Computed values

a mean-field microkinetic model on optB88-vdW//rev-vdW-DF2 (worse than guessing on published processes) gives thermal MoI₄/(CH₃)₃CNH₂ ALD of Mo₂N on β-Mo₂N(001) with Mo/N termination (doses: 10 Pa for 2 s then 100 Pa for 10 s, with 5 s purges) (remark: this model missed its lab check; the model lacks some of a nitride's states, so a lack of growth may be false; growth from the precursor alone may be false; no growth of Mo2N; that may be false, as this functional puts deposition too far uphill) a net Mo growth per cycle (200 °C) of 0.00 atoms/nm² and a net N growth per cycle (200 °C) of 0.00 atoms/nm².

BEEF-vdW on rescaled rev-vdW-DF2 geometries predicts that substitutional Ge at the Si site 5.4 Å below the Sc-terminated ScSi(010) surface (axes c < a < b) (remark: the same calculation in rev-vdW-DF2 missed its lab check on pure metals; run without spin, though it may be magnetic) has a substitution energy (Ge taken from solid Ge, Si returned to solid Si) of 0.12 eV.

DFT-r2SCAN gives Al-site Ru at the commensurate NiAl(110)/3C-SiC(111) heterointerface, Si-terminated on the SiC side (one solute atom per 1.16 nm², matched at 10:14 surface cells, rotated by 10.9°, SiC strained by 1.4% and -0.6%) (remark: this method missed its lab check; an idealized interface, with no sites tried inside the SiC; includes a transfer of charge that parted faces wouldn't have) a Rice-Wang change in the work of separation per solute atom (negative if embrittling) (solute on the SiC fracture surface) of 1.45 eV and a change in the work of separation per area (solute on the SiC fracture surface) of 0.20 J/m².

optB88-vdW//rev-vdW-DF2 gives SiH₃ on Co/Si-terminated CoSi(100) with 3.4 preadsorbed CH₂CHCH₂ per nm² (1.17 nm² cell) (remark: the same calculation in rev-vdW-DF2 missed its lab check on clean surfaces; the layer rearranges into a higher form than its reference, and a lower one may exist) a formation energy (against SiH4(g) and H2(g)) of -0.66 eV and a change in adsorption energy from the clean surface (positive if weaker) of 0.36 eV.

DFT-HSE06 predicts that an O vacancy near the interface of HfO2/SiO2 on Si(001) (model 2) (0.1 Å into the amorphous SiO2 from interface 3, the second interface of SiO2 with HfO2, at a site bonded to 1 Hf + 1 Si) (remark: one site in one model) has a net spin moment (charge state 0) of 0.00 μB and a shortest distance across the vacancy, Si-Hf (charge state 0) of 3.00 Å.

DFT-r2SCAN predicts that an O atom (bonded to 1 Ga and 3 Zn; 3.90 Å from the defect) at an O vacancy with one H 3.0 Å away (charge -1; as H on metal; the missing O was bonded to 1 In and 2 Zn; the metals nearest to the vacant site are In at 1.5 Å, Zn at 1.7 Å, Zn at 2.6 Å, Ga at 3.1 Å and Zn at 3.1 Å) in amorphous indium gallium zinc oxide with an atomic ratio of In:Ga:Zn = 1:1:4 (remark: such values missed their lab check; a learned potential made the glass; metals trap two of the electrons, and in HSE06 such forms are almost never as stable as charge +1) has a quadrupole coupling C_Q of ¹⁷O of -2.50 MHz and a field-gradient asymmetry η of 0.69.

r2SCAN+rVV10 predicts that the ligand transfer F* + Si(CH3)3(OCH3) → OCH3* + SiF(CH3)3, which hands OCH3 to a top Li atom (originally bonded to 5 F) on LiF (100) (1.18 nm² cell) (remark: not checked against measurements; a surface atom is also pulled from its site; the product has a lower form) has a reaction energy (from the separated reactants to the separated products) of 2.60 eV and a desorption energy of the gaseous product of 1.10 eV.

RPBE + transition-state theory with r2SCAN vibrations gives the Si vacancy on Si-terminated C11b WSi2(112) (top atoms shifted to the lowest form found in the cut's own cell) (remark: the same calculation in r2SCAN missed its lab check on pure metals' adatoms; may depend on the cell's size; this form of the face wouldn't be stable in equilibrium; may not be converged with the cell's size) a log10 of the surface mass-transport diffusivity δD in cm³/s at 100 °C (along [11-1], stoichiometric crystal) of -32.5, a log10 of the surface mass-transport diffusivity δD in cm³/s at 300 °C (along [11-1], stoichiometric crystal) of -24.4 and a log10 of the surface mass-transport diffusivity δD in cm³/s at 400 °C (along [11-1], stoichiometric crystal) of -22.2.